Formula	Case	Theory	Remark	Mixing enthalpy ΔH_mix with respect to VSSe and NbSSe in the same 2D structure [meV/atom]
Nb3VS4Se4	sheet	RPBE	doubtful: it includes the strain energy of another functional's geometry	0.720
NbVS2Se2	sheet	rSCAN	doubtful: it includes the strain energy of another functional's geometry	-11.30